Computed values

Calculations on neutral V<sub>O</sub> (site 6 of 6) in tetragonal Ba<sub>2</sub>SrTi<sub>3</sub>O<sub>9</sub> (P4mm, No. 99) (30-atom cell, from the pure elements) with PBE (remark: doubtful: it includes the strain energy of another functional's geometry) yield a ΔE<sub>f</sub> of 4.91 eV.